Simulation summary

When an O atom (bonded to 2 Hf at 2.09 to 2.72 Å and 3 Mo at 2.12 to 2.16 Å; 1.4 Å outside the electrode's outer plane) in a stack of monoclinic HfO2(010) between Mo(110) electrodes is calculated with PBEsol ΔSCF on r²SCAN geometries (remark: atoms' shifts narrowly missed their lab check; one small model of the interface; the oxide's binding energies are probably too high), the binding energy of the oxygen 1s core level from the Fermi energy, calibrated using one experimental line is 531.41 eV. We ran HSE06 ΔSCF on r²SCAN+rVV10 geometries on an O atom (bonded to C and Si; O-C 1.42 Å, O-Si 1.64 Å) of intact adsorbed Si(OEt)4 on amorphous HfO2 with 6.7 OH per nm² (coverage 0.84 per nm²) (remark: its lab check passed, but had no case like this; one small patch, and a learned potential made the glass; a bond of the surface opens) and found that its O 1s binding energy (referenced to the vacuum level of the adsorbate-free surface, calibrated to one measured line) is 536.81 eV and its ΔE<sub>B</sub>(O 1s) relative to the substrate line is 2.47 eV.